Simulation summary

* tetragonal AgNbMoAl [P4mm, tetragonal]: HSE06 computed VBM–CBM gap 0.00 eV
* monoclinic PbCd$_2$ZnSe$_4$ [Pm, monoclinic], +2.4% (001) biaxial strain: DD-RSH-CAM computed VBM–CBM gap 1.27 eV
* rhombohedral CrAl$_3$Ga [R$\bar{3}$m, rhombohedral]: PBEsol computed VBM–CBM gap 0.00 eV
* hexagonal Zr$_5$Zn [P$\bar{6}$2m, hexagonal], strained +1.5% in shear between [1$\bar{1}$00] and [11$\bar{2}$0]: HSE06 computed VBM–CBM gap 0.00 eV
* CdCuOS [P4/nmm], +1.5% biaxial strain in the (100) plane, other dimensions held: HSE06 computed VBM–CBM gap 0.00 eV
* Y5SbP4 [Immm]: HSE06 computed VBM–CBM gap 0.00 eV
* hexagonal In$_2$AlP$_3$ [P6$_3$mc, hexagonal]: HSE06 computed VBM–CBM gap 2.01 eV
* cubic Nb$_6$PdGa [Pm$\bar{3}$, cubic]: PBEsol computed VBM–CBM gap 0.00 eV
* La3As2Sb [P-3m1]: HSE06 computed VBM–CBM gap 0.00 eV
* rhombohedral ordered Mg$_{0.6}$Hg$_{0.4}$O [R$\bar{3}$m, rhombohedral]: HSE06 computed VBM–CBM gap 1.54 eV
* cubic BaAlZn$_2$ [Fm$\bar{3}$m, cubic]: HSE06 computed VBM–CBM gap 0.00 eV
* CdI2-type SiS$_2$ [P$\bar{3}$m1, trigonal], +1.5% uniaxial strain parallel to [11$\bar{2}$0]: N12 computed VBM–CBM gap 1.43 eV
* tetragonal Li$_5$PS [P4/mmm, tetragonal]: WC computed VBM–CBM gap 1.40 eV
* monoclinic Cd$_3$Ge$_3$S$_2$Se$_2$Te$_2$ [Cm, monoclinic]: r2SCAN computed VBM–CBM gap 0.22 eV
* tetragonal Rb$_2$GeCl$_5$Br [I4mm, tetragonal]: B3PW91 computed VBM–CBM gap 3.46 eV
* ZnNi4AlP [P4/mmm]: rVV10 computed VBM–CBM gap 0.00 eV